Ca5TaN5 (Pbcm)
functional: r²SCAN
average vibrational frequency of the calcium atoms: 216 1/cm
average vibrational frequency of the tantalum atoms: 188 1/cm
average vibrational frequency of the nitrogen atoms: 435 1/cm

MgHg4Se5 (I-4m2)
functional: r2SCAN+rVV10
axial strain ε_a (%) at a volume strain of 1%: 0.32
percent expansion of the c axis for 1% volume expansion: 0.37